Simulation summary

At the r²SCAN level, a Ga atom (bonded to 4 O; 3.43 Å from the defect) at an O vacancy (charge 0; the missing O was bonded to 1 In, 1 Ga and 2 Zn; nearest metals Ga at 1.7 Å, Zn at 1.8 Å, Zn at 2.3 Å, In at 2.4 Å and Zn at 3.2 Å) in non-crystalline InGaZnO4 (remark: not checked against measurements; a learned potential made the glass; with the core hole its sign may differ) shows an initial-state Ga 1s binding-energy shift (relative to its element's mean in the defect-free film) of -0.12 eV and an initial-state Ga 1s binding-energy shift (relative to the same atom without the defect) of -0.14 eV.